Computed values

According to r2SCAN+rVV10, Ni4Ir2Pt4Cu18Ga4C [P2/m, No. 10] (non-spin-polarized) has a cell volume per atom of 12.1 Å^3/atom.